First-principles data

We ran r2SCAN meta-GGA on orthorhombic Co3Mn (Cmcm) and found that its volume is 11.5 Å³ per atom.